PBEsol run on WSSe, 2D slab finished: ionization potential = 5.38 eV
PBE run on GaCr4S8 (space group F-43m) finished: magnetic moment = 0.84 μB/atom